* Si dangling bond (backed by two Si and one O) with B in place of the Si near the interface of La-doped HfO2/SiO2 on Si(001), at a depth of 0.4 Å in Si, measured from interface 4 between its lower (001) face and SiO<sub>2</sub>: HSE (remark: one site in one model) net spin moment (charge state 0) 0.00 μB, length of the B atom's shortest bond, to O (charge state 0) 1.351 Å, intrinsic atomic orbital (IAO) charge of the B atom (charge state 0) 0.05 e
* O vacancy with added N near the amorphous HfO<sub>2</sub>/amorphous In<sub>2</sub>O<sub>3</sub> interface, 2.4 angstroms inside the In<sub>2</sub>O<sub>3</sub> (amorphous) from interface 1: HSE (remark: one site in one model) net spin moment (charge state +1) 0.00 μB, length of the N atom's shortest bond, to O (charge state +1) 1.483 Å, intrinsic atomic orbital (IAO) charge of the N atom (charge state +1) -0.57 e
* interstitial C atom close to the interface between SiO<sub>2</sub> and 4H-SiC(11-20), 0.9 Å into the 4H-SiC from interface 1, bonded to 1 C + 2 Si at charge +2, bonded to 1 C + 3 Si at charge -2: HSE (remark: one site in one model) net spin moment (charge state -1) 1 μB, length of the C atom's shortest bond, to C (charge state -1) 1.43 Å, intrinsic atomic orbital (IAO) charge of the C atom (charge state -1) -0.86 e, largest Hirshfeld spin of one atom, on C (charge state -1) 0.46 μB
* silicon dangling bond with two Si neighbors and one O neighbor, near the interface of a ZrO<sub>2</sub>/SiO<sub>2</sub> bilayer on Si(001), 0.6 Å deep in Si, interface 1, top SiO<sub>2</sub>/Si(001) interface: HSE (remark: one site in one model) net spin moment (charge state -1) 0.00 μB, length of the Si atom's shortest bond, to O (charge state -1) 1.739 Å, intrinsic atomic orbital (IAO) charge of the Si atom (charge state -1) 0.17 e
* N/1H-MoS<sub>2</sub> (one N atom, pristine free-standing monolayer), activated complex for permeation: rev-vdW-DF2 on r2SCAN+rVV10 geometries (remark: bonds of the sheet break open) net spin moment 1 μB
* O-doped puckered SnSe monolayer, O on the Se sublattice, free-standing: HSE (remark: such sites, shapes and spins missed their lab check) net spin moment (charge 0) 0.0 μB, distance from the O atom to its nearest neighbour, Sn (charge 0) 2.11 Å, Bader charge of the O atom (charge 0) -1.33 e, net spin moment (charge -1) 1 μB, distance from the O atom to its nearest neighbour, Sn (charge -1) 2.08 Å, Bader charge of the O atom (charge -1) -1.35 e
* 2H-MoTe<sub>2</sub> (monolayer, free-standing), defect: NO_Te: HSE (remark: such sites, shapes and spins missed their lab check) net spin moment (charge +1) 0.0 μB, net spin moment (charge 0) 1 μB
* an O vacancy with added S near the interface of amorphous SiO2 on amorphous InGaZnO4 (model 2), 0.4 Å into the amorphous SiO2 from interface 1: HSE (remark: one site in one model) net spin moment (charge state +2) 0.00 μB, length of the S atom's shortest bond, to O (charge state +2) 1.642 Å, intrinsic atomic orbital (IAO) charge of the S atom (charge state +2) 0.21 e